Calculated properties

- Pu₂Rh₂In(100) surface in No. 127, 7.4 Å thick layer: PBEsol mean distance to the nearest neighbour 2.703 Å, distance between the film's outermost nuclei 6.120 Å, shortest distance between two atoms 2.673 Å
- Sc₂CF₂ in No. 166, sheet, 2 ML: rev-vdW-DF2 theoretical band gap 0.99 eV
- BaSrGeO₄ in No. 11, neutral O monovacancy (site 3 of 3), 28-atom cell, chemical potentials of the pure elements: PBEsol+D3 (remark: doubtful: it includes the strain energy of another functional's geometry) defect formation energy 4.08 eV
- 1T-PtTe₂, Co-on-Pt substitution, 1/9 substitution: SevenNet-0 (machine-learned potential) substitution energy 0.51 eV
- C11b Cr₂Al, Ta-on-Cr substitution, 1/18 substitution: r2SCAN lattice constant a 2.965 Å, lattice constant c 8.641 Å, mean distance from the doped site to its 4 nearest neighbours 2.489 Å, change in volume per atom 2.539 %
- PbCd7S8 in Amm2, As substituting for S (site 3 of 4), 3.12% As: HSE06 theoretical widest gap near the Fermi level 0.723 eV, theoretical gap between filled and empty levels 0.723 eV, net spin moment of the cell 1 μB, largest spin moment on one atom 0.168 μB
- CuPd₆AuSn₄(101̄0) surface in No. 164, 7.8 Å thick layer: PBEsol surface energy 1.16 J/m2
- WMo₂Al in No. 225, neutral antisite Al on the Mo sublattice, 32-atom cell, chemical potentials of the pure elements: PBEsol defect formation energy -0.12 eV
- Pd2SnPbF12 in R-3m: SevenNet-l3i5 (machine-learned potential) elastic constant C11 47.61 GPa, elastic constant C12 58.30 GPa, elastic constant C13 40.31 GPa, elastic constant C33 108.9 GPa, elastic constant C44 12.14 GPa, highest zone-centre vibration of the computed cell 557.2 cm⁻¹
- Rh3InGaS2 in R-3m: mBEEF density of states within about 0.4 eV of the Fermi level 0.381 states/eV per atom
- LiBr, (11-20) film, about 8 Å thick, with Cl for the outermost Br: MS2 electron affinity 1.45 eV
- Sc5Pt4Zn in P4/mmm, Co substituting for Pt (next to 5 Pt, 8 Sc and 1 Zn), 1 in 16: MACE-MPA-0 (machine-learned potential) substitution energy 1.74 eV